Simulation summary

We ran DFT (LDA) on C14H4Br6N4 (P-1, no. 2) (remark: doubtful: it includes the strain energy of another functional's geometry) and found that its E_f is 0.01 eV per atom.
When LiZrPtGa (F-43m, no. 216) is calculated with DFT (LDA), the E_f is -0.90 eV per atom.
When MnNi3Se2S2 (Cmm2, no. 35) is calculated with DFT-r2SCAN, the E_f is -0.46 eV per atom.
When Ba4Ga3Pb (Pmm2, no. 25) is calculated with DFT-r2SCAN, the E_f is -0.53 eV per atom.
When Ag2Au6BiSb (C2, no. 5) is calculated with PET-OMAD-S (machine-learned potential), the E_f is 0.03 eV per atom.
We ran DFT (LDA) on W2NbS5Te (P3m1, no. 156) and found that its E_f is -0.91 eV per atom.
When Zn9Se8 (Fm-3m, no. 225) is calculated with DFT-r2SCAN (remark: doubtful: it includes the strain energy of another functional's geometry), the E_f is -0.53 eV per atom.
When VGa2 (P6222, no. 180) is calculated with DFT-PBEsol, the E_f is -0.07 eV per atom.
When Nb2Rh2InSb (I-42d, no. 122) is calculated with MS2 (remark: doubtful: it includes the strain energy of another functional's geometry), the E_f is -0.47 eV per atom.
We ran DFT-r2SCAN on Sr2ZnGeN (P21/m, no. 11) and found that its E_f is -0.65 eV per atom.
We ran r2SCAN+rVV10 on Pb3Cd2S5 (I4/mmm, no. 139) (remark: doubtful: it includes the strain energy of another functional's geometry) and found that its E_f is -0.70 eV per atom.
When C4H10N4Se2 (P21/c, no. 14) is calculated with rVV10, the E_f is -0.12 eV per atom.
We ran DFT (LDA) on AlGa4NAs4 (R3m, no. 160) (remark: doubtful: it includes the strain energy of another functional's geometry) and found that its E_f is -0.31 eV per atom.
We ran vdW-DF-C09 on Rb2NaTa3S9 (P-3m1) (remark: doubtful: it includes the strain energy of another functional's geometry) and found that its E_f is -1.28 eV per atom.
We ran DFT-HSE06 on MoTlO4 (Cmmm) (remark: doubtful: it includes the strain energy of another functional's geometry) and found that its E_f is -1.34 eV per atom.
When C2H10N2OS3W (P21/c, no. 14) is calculated with rSCAN (remark: doubtful: it includes the strain energy of another functional's geometry), the E_f is -0.50 eV per atom.